Calculated properties

hybrid DFT (HSE06) gives Si on Mo's site in free-standing monolayer 2H-MoSe2 (remark: not checked against measurements) a formation energy when neutral (from diamond-structure Si and bcc Mo) of 3.96 eV. harmonic transition-state theory on RPBE//rev-vdW-DF2 predicts that CH<sub>2</sub>C(O)CHC(C)O* dissociation into CC(O)CHCO* and CH<sub>2</sub>* on Co(0001) has a log10(k<sub>f</sub>/s⁻¹) at 200 °C of 3.7, a log10(k<sub>f</sub>/s⁻¹) at 300 °C of 5.4, a log10(k<sub>f</sub>/s⁻¹) at 400 °C of 6.6 and a common logarithm of the rate constant of the back reaction in s⁻¹ per site, at 300 °C and unit coverages of 8.2. ωB97M-V/C-PCM//B3LYP-D4 gives HF<sub>2</sub>⁻ attack on a Si(OH)<sub>3</sub>-OSi(OH)<sub>3</sub> cluster representing SiO<sub>2</sub> with Si–O bond rupture in aqueous medium (6 further explicit waters, etchant at 1 mol/L, an alternative to the lowest path found, associative path) (remark: this method missed its lab check) a Gibbs free energy barrier at 25 °C (largest rise from the reactants or any preceding minimum) of 42.5 kJ/mol. RPBE//rev-vdW-DF2 predicts that the reaction TiBr4* → TiBr3* + Br* on Al-terminated Al3Ti(110) (remark: this method puts whole depositions too far uphill; the program warned about an electronic state) has a reaction energy at infinite separation of the adsorbed species of 0.01 eV.